DFT results

SiH3(NSi2H6) adsorbed on a full inhibitor layer of butanethiol (bound by BuSH → C4H9S* + ½ H2; 6.1 per nm²) on bare Cu(111) (1.48 nm² cell) was studied in r²SCAN+rVV10, where its shortest distance from the molecule's Si to an inhibitor's H equals 2.99 Å, its elevation of the precursor's Si above the highest non-hydrogen atom of the undisturbed layer equals 3.5 Å and its net molecular charge in the adsorbed state (Bader partitioning) equals 0.01 e.